First-principles data

At the r2SCAN+rVV10 level, a surface Co atom (bonded to 7 Si, and to Si of the adsorbate; 0.5 Å below the adsorbate-free surface's top heavy atom) beside intact adsorbed SiF2 on bare CoSi$_2$(111) slab whose topmost trilayer is Si–Co–Si (adsorption density 0.91 nm⁻²) shows a shortest bond length Co-Si of 2.26 Å, a longest bond length Co-Si of 2.45 Å and a bond length Co-Si (to the adsorbate) of 2.16 Å.